Simulation summary

chalcopyrite AgAlTe2 was studied in DD-RSH-CAM, where its computed Eg (DD-RSH-CAM) equals 2.55 eV. Measurements on it find a band gap of 2.27 eV (chalcopyrite, direct).
Within DD-RSH-CAM, vacancy-ordered double perovskite Cs2PdBr6 is found to have a computed Eg (DD-RSH-CAM) of 2.79 eV. Experiment gives Cs2PdBr6 (Fm-3m) a band gap of 1.6 eV (indirect).